NiTiSnSe$_3$ (P2$_1$/m, No. 11), Mössbauer signal from 119Sn nuclei
functional: r2SCAN+rVV10
δ(Sn) relative to CaSnO$_3$ or SnO$_2$: 3.46 mm/s
ΔE$_Q$(Sn): 1.16 mm/s
tin electric field gradient (V$_{zz}$): -12.8 ×10²¹ V/m²
quadrupole asymmetry parameter for tin: 0.77

Cs$_2$SnAs$_2$Te$_6$ (P$\bar{3}$, No. 147), Mössbauer signal from 119Sn nuclei
functional: r2SCAN+rVV10
δ(Sn) relative to CaSnO$_3$ or SnO$_2$: 1.83 mm/s
ΔE$_Q$(Sn): 0.17 mm/s
tin electric field gradient (V$_{zz}$): -2.11 ×10²¹ V/m²
quadrupole asymmetry parameter for tin: 0.00

NiRhSn$_4$ (P4/mmm, No. 123), Mössbauer signal from 119Sn nuclei
functional: r²SCAN
δ(Sn) relative to CaSnO$_3$ or SnO$_2$: 1.86 mm/s
ΔE$_Q$(Sn): 0.25 mm/s
tin electric field gradient (V$_{zz}$): 2.61 ×10²¹ V/m²
quadrupole asymmetry parameter for tin: 1

LaMg2Sn (P4/mmm), 119Sn Mössbauer spectrum
functional: r²SCAN
δ(Sn) relative to CaSnO$_3$ or SnO$_2$: 1.98 mm/s
ΔE$_Q$(Sn): -1.60 mm/s
tin electric field gradient (V$_{zz}$): 19.3 ×10²¹ V/m²
quadrupole asymmetry parameter for tin: 0.00

TaNb$_2$Sn (Ama2, No. 40), Mössbauer signal from 119Sn nuclei
functional: r²SCAN
δ(Sn) relative to CaSnO$_3$ or SnO$_2$: 1.34 mm/s
ΔE$_Q$(Sn): 0.12 mm/s
tin electric field gradient (V$_{zz}$): -1.50 ×10²¹ V/m²
quadrupole asymmetry parameter for tin: 0.20

strontium stannate (R$\bar{3}$c, No. 167), Mössbauer signal from 119Sn nuclei
functional: r²SCAN
δ(Sn) relative to CaSnO$_3$ or SnO$_2$: 0.02 mm/s
ΔE$_Q$(Sn): -0.10 mm/s
tin electric field gradient (V$_{zz}$): 1.20 ×10²¹ V/m²
quadrupole asymmetry parameter for tin: 0.00

ZrIrSn (F$\bar{4}$3m, No. 216), Mössbauer signal from 119Sn nuclei
functional: r²SCAN
δ(Sn) relative to CaSnO$_3$ or SnO$_2$: 1.52 mm/s
ΔE$_Q$(Sn): 0.00 mm/s

Nb$_2$Ru$_3$Sn (Cmmm, No. 65), Mössbauer signal from 119Sn nuclei
functional: r²SCAN
δ(Sn) relative to CaSnO$_3$ or SnO$_2$: 1.33 mm/s
ΔE$_Q$(Sn): -0.61 mm/s
tin electric field gradient (V$_{zz}$): 7.00 ×10²¹ V/m²
quadrupole asymmetry parameter for tin: 0.51